Computed values

When trigonal Al2MoVN4 in P3m1 is calculated with MACE-MPA-0 (machine-learned potential) (remark: doubtful: the cell is unstable against strain in DFT), the elastic stiffness constant C11 is 431.9 GPa, the elastic stiffness constant C12 is 192.8 GPa, the elastic stiffness constant C13 is 129.1 GPa, the elastic stiffness constant C33 is 560.8 GPa and the elastic stiffness constant C44 is -452.9 GPa.

We ran PET-OMat-S (machine-learned potential) on monoclinic Cs2ScAlTe4 in C2 and found that its E_f is -1.04 eV per atom.

When rhombohedral ordered Sc2Se0.5Te2.5 in R-3m is calculated with r2SCAN+rVV10, the E_f is -1.48 eV per atom.

When tetragonal BaTiN2 in P4/nmm (in the unit cell of BaHfN2) is calculated with HSE06 hybrid DFT, the calculated band gap is 1.82 eV.

When monoclinic Ag2HgCl2Br2 in C2 (applied [001]–[010] shear of +3.38%) is calculated with GW (G₀W₀@r2SCAN), the calculated band gap is 2.95 eV.

When rhombohedral LiBrF6 in R-3m is calculated with DFT (PBEsol), the E_f is -1.48 eV per atom.

When Pb4S3Te in C2/m is calculated with DFT-LDA (remark: doubtful: it includes the strain energy of another functional's geometry), the E_f is -0.51 eV per atom.

When trigonal HgZn3Se3Te in P3m1 is calculated with PET-OMat-S (machine-learned potential), the bulk modulus B is 47 GPa.

When tetragonal CoGa2 in P4/mmm is calculated with DFT (PBEsol), the resistivity ρ at 300 K is 9.4 μΩ·cm.

We ran SevenNet-0 (machine-learned potential) on tetragonal Ag3Te2 in P4mm and found that its E_f is -0.06 eV per atom.

We ran SevenNet-l3i5 (machine-learned potential) on HfV2C2 in R-3m and found that its bulk modulus B is 172 GPa.

We ran DFT (PBEsol) on monoclinic In2AlGaP3As in Cm (biaxial ε∥ = +0.5%, (010) plane) (remark: without LO-TO splitting) and found that its ω_max(Γ) is 395 cm-1.